| Formula | Symmetry | Case | Theory | Remark | Result |
|---|---|---|---|---|---|
| tetragonal Li₂AlBSe₄ | I-4 | - | DFT-HSE06 | - | computed energy gap 3.51 eV |
| Sr3PbO4 | Amm2 | - | HISS | - | computed energy gap 3.02 eV |
| orthorhombic SrO₂ | Cmcm | uniaxial strain ∥ [001]: +2.25%, transverse dimensions constant | PET-MAD-S 1.6 (machine-learned potential) | doubtful: it relaxed to a cell whose proportions differ from the given one's by over 8% | E_strained − E_unstrained 4.873 meV/atom; uniaxial stress (tension positive) 3.952 GPa |
| Ba2CuAu | P63/mmc | -0.75% uniaxial strain along [1-100] | CHGNet 0.3.0 (machine-learned potential) | without LO-TO splitting | top zone-centre optical mode 116 1/cm |
| Hf3SnO8 | P2 | - | DFT-PBEsol | - | volume per atom 12.0 Å³/atom |
| monoclinic Ni₂CuZn | C2/m | - | DFT-r2SCAN | - | mean distance between the nickel site and the 12 closest atoms 2.514 Å |
| SrCu2O3 | Pmmn | -0.5% uniaxial strain along [001] | HSE12s | - | density of states within about 0.4 eV of the Fermi energy 0.239 states/eV per atom; E_strained − E_unstrained 0.116 meV/atom; uniaxial stress (tension positive) -0.530 GPa |
| hexagonal GaBr₂I | P6₃/mmc | -1% (11-20) biaxial strain | DFT-r2SCAN | - | (11-20) out-of-plane strain 2.551 % |
| orthorhombic EuCa₂Zn₂ | Cmmm | - | DFT-PBEsol | - | crystallographic density Dx 4.227 g cm⁻³; average nearest-neighbor distance 2.912 Å; a 4.437 Å; b-axis lattice constant 15.48 Å; unit-cell parameter c 4.150 Å; mean distance between the europium site and the 2 closest atoms 3.176 Å |
| trigonal Cd₂HgZn₃Te₆ | P3m1 | - | revPBE0 | - | computed minimum direct band gap 1.948 eV |
| rhombohedral BaSrPdGa | R3m | - | DFT-PBEsol | - | volume per atom 34.8 Å³/atom |
| Cs3WO3F3 | R3 | - | PET-OMat-S (machine-learned potential) | - | bulk elastic modulus 27 GPa |